With r²SCAN+rVV10, we obtain for the band of the Si-Cl stretch of Cl bonded to Si (mixed with the motion of the slab's own bonds; one mode per cell) at the reacting site before the step Cl* + H* → HCl(g) (with both atoms from the first of two neighbouring top atoms that aren't dimerised (SiH-Cl and GeH-H); each site atom also has an outer H) on otherwise H-covered Si(001)-2×1 (2.4 nm² cell) a mean bond length ⟨r⟩ of the stretching bonds of 2.072 Å and a Cartesian interatomic force constant along the bond of 13.7 eV/Å². Calculations on the band of the Si-O stretch of O bonded to Hf and Si (one mode per cell) at the reacting site before the step O-H* + O-Hf(NEtMe)3* → (O)2Hf(NEtMe)2* + HNEtMe (earlier: Hf(NEtMe)4 binds at O-H and loses NEtMe as HNEtMe) on a-SiO2 with 4.1 surface OH sites per nm² (lateral cell size 1.5 nm²) with r²SCAN+rVV10 (remark: one small patch, and a learned potential made the glass) yield a mean bond length ⟨r⟩ of the stretching bonds of 1.612 Å, a Cartesian interatomic force constant along the bond of 26.2 eV/Å² and a relative contribution of the named vibration to the band of 46 %. With r²SCAN+rVV10, we obtain for the band of the symmetric C-H stretch of CH3 bonded to C (mixed with the symmetric C-H stretch of CH2 bonded to two C; one mode per cell) at the reacting site after the step N-H* + Si(nPr)Cl3 → N-Si(nPr)Cl2* + HCl on β-Si3N4(0001) functionalized with NH2 at 6.0/nm² and NH at 6.0/nm² (lateral cell size 1.5 nm²) (remark: the product may have lower forms) a mean bond length ⟨r⟩ of the stretching bonds of 1.094 Å, a Cartesian interatomic force constant along the bond of 29.5 eV/Å² and a relative contribution of the named vibration to the band of 62 %. With rev-vdW-DF2, we obtain for the band of the Mo-O stretch of OH bonded to Mo and Zn (mixed with the skeletal bend at Zn bonded to four O; bend of OH bonded to three Zn; one mode per cell) at the reacting site after the step O-H* + MoO2Cl2 → O-MoO2Cl* + HCl on hydroxylated wurtzite ZnO(0001), with 5.6 bridging OH per nm² (1.1 nm² cell) (remark: the slab has an unscreened polarization field; the product may have lower forms) a mean bond length ⟨r⟩ of the stretching bonds of 2.055 Å. With r²SCAN+rVV10, we obtain for the band of the symmetric N-C stretch of CH3 bonded to N (mixed with the rock of CH3 bonded to N; one mode per cell) at the reacting site after the step SiMe3(NMe2) → SiMe3* + NMe2* on bare AlN(10-10) (0.9 nm² cell) (remark: the product may have lower forms) a mean bond length ⟨r⟩ of the stretching bonds of 1.446 Å, a Cartesian interatomic force constant along the bond of 20.6 eV/Å² and a relative contribution of the named vibration to the band of 48 %. With rev-vdW-DF2, we obtain for the band of the O-Si stretch of SiH3 bonded to O (mixed with the antisymmetric deformation of SiH3 bonded to O; skeletal bend at Al bonded to six O; one mode per cell) at the reacting site after the step O-H* + SiH3(NSi2H6) → O-SiH3* + disilazane on hydroxyl-terminated α-Al2O3(0001) (15.3 μ-OH/nm²) (lateral cell size 1.4 nm²) (remark: the product may have lower forms) a mean bond length ⟨r⟩ of the stretching bonds of 1.642 Å. With r²SCAN+rVV10, we obtain for the band of the Ge-H stretch of GeH bonded to three Ge (one mode per cell) at the reacting site after the step Si2H6(g) → Si2H5* + H* (at neighbouring atoms of two dimers in one row (bare Ge and bare Ge)) on clean 2×1-reconstructed Ge(001) surface (lateral cell size 2.6 nm²) (remark: the product may have lower forms) a mean bond length ⟨r⟩ of the stretching bonds of 1.548 Å and a Cartesian interatomic force constant along the bond of 14.5 eV/Å². With DFT (PBEsol), we obtain for the band of the C-C stretch of CH bonded to two C (mixed with the bend of CH bonded to two C; skeletal bend at CH bonded to two C; the 3rd highest in wavenumber of 3 such; one mode per cell) at the reacting site after the step OH* + aniline → NHPh* + H2O on hydroxylated monoclinic HfO2(-111), with 2.3 terminal OH and 2.3 bridging OH per nm² (1.3 nm² cell) (remark: the product may have lower forms) a mean bond length ⟨r⟩ of the stretching bonds of 1.395 Å.